Calculated properties

MgSO4 [I41/amd] by HSE06 => heat of formation -1.9 eV/atom [measured: MgSO4 (phase not stated): formation enthalpy -1278 kJ/mol (298 K)]